Crystal	Symmetry	Case	Method	Remark	Result
cubic BP	F-43m	O replacing P at the coherent twin interface with (111) twin plane, twinned by rotation, not reflection, net charge +1	r²SCAN	not checked against measurements	dopant segregation energy at the site closest to the fault plane, taken from the side of the polar fault with the lower dopant energy, negative values meaning segregation is favored 0.070 eV; dopant segregation energy at the most favorable site near the fault, taken from the side of the polar fault with the lower dopant energy, negative values meaning segregation is favored 0.005 eV
Ta in place of one Ti atom 2.2 Å below the TiN(100) surface	-	-	RPBE on rescaled rev-vdW-DF2 geometries	the same calculation in rev-vdW-DF2 missed its lab check on pure metals; reference state: run without spin, though it may be magnetic	segregation energy relative to the equivalent site 4.2 Å below the surface (negative if this site is favored) 0.08 eV
single Ta_N substitution 2.4 Å below the N-terminated (10-11) surface of ε-TaN	-	off-site relaxation of Ta	rev-vdW-DF2	this method missed its lab check on pure metals; metastable, as a structure with a displaced host atom lies over 1 eV lower; reference state: metastable, as a structure with a displaced host atom lies over 1 eV lower	segregation energy relative to the equivalent site 4.8 Å below the surface (negative if this site is favored) -2.13 eV
one Sc atom filling a single Si vacancy 0.6 Å beneath the Co/Si-terminated (100) facet of CoSi	-	-	r2SCAN+rVV10 on rescaled rev-vdW-DF2 geometries	the same calculation in rev-vdW-DF2 missed its lab check on pure metals; the slab may have a lower magnetic state	segregation energy relative to the equivalent site 4.4 Å below the surface (negative if this site is favored) -1.04 eV
cubic W	Im-3m	Ir replacing W at the peak of the γ-surface path for a 1/2[11-1] displacement on (112)	r²SCAN	not checked against measurements	segregation energy at the site closest to the fault plane (negative = bound) -1.338 eV
substitutional Ge at the Si site 0.4 Å below the Sc-terminated ScSi(010) surface	-	in the c < a < b setting	rev-vdW-DF2	this method missed its lab check on pure metals; run without spin, though it may be magnetic; reference state: run without spin, though it may be magnetic	segregation energy relative to the equivalent site 5.4 Å below the surface (negative if this site is favored) -0.15 eV
hexagonal Ti	P6₃/mmc	In replacing Ti at the peak of the γ-surface path for a 1/3[-12-10] displacement on (10-10)	r²SCAN	not checked against measurements; this method probably overstates the magnetism	segregation energy at the site closest to the fault plane (negative = bound) -0.165 eV; ΔE_seg (most favorable site near the fault, negative = segregation favored) -0.235 eV
Sb_Ti in C49-TiSi₂(021) (Si termination, site depth 1.0 Å)	-	a < c < b setting, Sb displaced off-site	rev-vdW-DF2	this method missed its lab check on pure metals; the real surface would probably be partly covered by its own adatoms; metastable, as the impurity lies lower away from the site; reference state: metastable, as a structure with a displaced host atom lies over 1 eV lower	segregation energy relative to the equivalent site 4.5 Å below the surface (negative if this site is favored) -3.22 eV